Computed values

an O vacancy with added N near the interface of amorphous Al2O3 on amorphous InGa3Zn2O8, 0.7 Å into the amorphous Al2O3 from interface 1 by DFT-HSE06 (remark: one site in one model; this method missed its lab check) → Fermi-contact term A_iso for N-14, atom of highest spin density, q = +4 46.4 MHz
an N dangling bond (backed by three Ga) with added F near the interface of SiO2 on the polar faces of Al0.25Ga0.75N, 1.1 Å into the Al0.25Ga0.75N from interface 2, the N face, (000-1), of Al0.25Ga0.75N against SiO2 by DFT-HSE06 (remark: one site in one model; the passivant doesn't stay bonded at the defect; the defect moves or rebonds away from this site; this method missed its lab check) → Fermi-contact term A_iso for N-14, atom of highest spin density, q = -1 34.8 MHz
V_O–N complex near the m-HfO₂(001)/a-SiO₂ interface, 0.6 Å into the amorphous SiO2 from interface 1 by DFT-HSE06 (remark: one site in one model; its depth differs with its charge; this method missed its lab check) → Fermi-contact term A_iso for N-14, atom of highest spin density, q = +2 34.6 MHz
near-interface O interstitial at Al₂SiO₅ on GaN(0001), 1.3 Å into the GaN from interface 2, the N face, (000-1), of GaN against Al2SiO5, bonded to 4 Ga at charge +2, bonded to 3 Ga at charge -2 by DFT-HSE06 (remark: one site in one model; this method missed its lab check) → Fermi-contact term A_iso for N-14, atom of highest spin density, q = +1 39.4 MHz